Task: estimate the GGA-PBEsol result for MgNi3 (P63/mmc).
Answer: net magnetization 0.29 Bohr magnetons per atom